| Formula | Space group | Case | Method | Total energy per atom referenced to zero strain [meV/atom] | Average in-plane stress (σ_xx + σ_yy)/2 (tensile > 0) [GPa] |
|---|---|---|---|---|---|
| orthorhombic GaIn3Te2Se2 | #22 | (010) biaxial strain, ε = +0.75% | DFT-PBE | 0.473 | 0.358 |
| orthorhombic HInO2 | #31 | biaxially strained by -3.6% in the (001) plane, cell otherwise fixed | DFT-PBE | 26.44 | -11.78 |
| monoclinic Al3Cu2AgO6 | #12 | (001) biaxial strain, ε = -0.5% | PET-OMAD-S (machine-learned potential) | 0.310 | -0.974 |
| Gd2Co7-type Ni7La2 | - | (0001) biaxial strain, ε = +2% | PET-MAD-S 1.6 (machine-learned potential) | 7.639 | 4.105 |